First-principles data

- KIBr2 (space group R-3m, rhombohedral): SevenNet-0 (machine-learned potential) modulus of rigidity (Hill average) 0.78 GPa, VRH Young's modulus 2.24 GPa, elastic stiffness constant C11 5.23 GPa, elastic stiffness constant C12 3.76 GPa, elastic stiffness constant C13 5.97 GPa, elastic stiffness constant C33 15.11 GPa
- ordered Hf1.5Ti4.5Ga2N (space group Fmmm, orthorhombic): PET-OMAD-S (machine-learned potential) modulus of rigidity (Hill average) 48.54 GPa, VRH Young's modulus 129.1 GPa, highest Gamma-point phonon wavenumber of the calculated cell 658.2 cm-1, ΔH_mix relative to Ti6Ga2N (P4/mmm) and Hf6Ga2N (P4/mmm) 14.94 meV per atom, νH 0.330, polycrystalline longitudinal sound velocity 4.990 km s⁻¹